Simulation summary

At the DFT (r2SCAN) level, AgIn in No. 99 (started as Cmm2) shows a DOS near EF (about ±0.2 eV) of 0.377 states/eV per atom and a total-energy difference E − E_P4mm of -0.960 meV atom⁻¹. At the DFT (PBEsol) level, BaIn4P2 in C2/m shows a calculated band gap of 0.00 eV. According to BEEF-vdW, ZnGaSnSb3 in Imm2 has a calculated band gap of 0.00 eV. At the DFT (r2SCAN) level, Bi2GeO5 in No. 36 (-2% biaxial strain in the (100) plane) shows an average electron effective mass of 0.51 m_0. At the SOGGA level, PbSnCdSe3 in No. 11 shows a cell volume per atom of 27.6 Å³ per atom. At the hybrid DFT (HSE06) level, Ca2LaYCu2Se6 in No. 6 shows a calculated smallest direct gap of 1.434 eV. At the DSH level, SrMgZnF6 in No. 149 (-0.5% biaxial strain in the (0001) plane) shows a calculated smallest direct gap of 11.95 eV. According to SOGGA, AgCuAl2S4 in No. 121 (at 5 GPa) has a mh* (harmonic average over directions) of 0.530 m_0.